According to CAM-B3LYP, the neutral Hᵢ defect in beta2-Na₂ThF₆ (27-atom simulation cell) has a computed widest gap near the Fermi level of 8.981 eV, a computed gap between filled and empty levels of 3.251 eV, a net spin moment of the cell of 1 μB and a largest spin moment on one atom of 0.370 μB.

At the AM05 level, rhombohedral intermetallic BaSrMgPd (112̄0) [R3m, no. 160] (9.1-Å-thick slab) shows a surface energy of 0.58 J/m2.